Simulation summary

Calculations on a (101) slab of Zn2Ni3W in P4/mmm, No. 123 (12.9 Å thick film) with AM05 yield a work function φ of 4.08 eV.

With HSEsol, we obtain for a (001) slab of CrB-type manganese monoboride (8.8 Å thick film) a work function φ of 4.50 eV.

With HSEsol, we obtain for a thin (110)-oriented layer of MoNb4 (slab thickness ca. 10 Å, Miller indices {310} referred to the underlying cubic lattice) a work function φ of 3.76 eV.

Calculations on a (110) slab of AgPdZr in I4mm, No. 107 (9.8 Å thick film) with mBEEF yield a work function φ of 4.23 eV.

With PBEsol, we obtain for a (100) slab of InTa4 in C2/m, No. 12 (20.3 Å thick film) a work function φ of 4.42 eV.

With HISS, we obtain for a (11-20) slab of Pd3Co5 in P3m1, No. 156 (5.2 Å thick film) (remark: doubtful: the run may have ended in a false, metastable or unconverged electronic or spin state) a work function φ of 4.47 eV.

With PBEsol+D3(BJ), we obtain for the (010) surface of Ge3Se4 in C2/m (9.3 Å film) a work function φ of 4.98 eV.

Calculations on a thin (11-20)-oriented layer of AgBa2Si (roughly 9 angstroms thick, using the ordered phase's crystallographic axes, outermost silver atoms replaced by copper) with PBEsol yield a work function φ of 2.50 eV.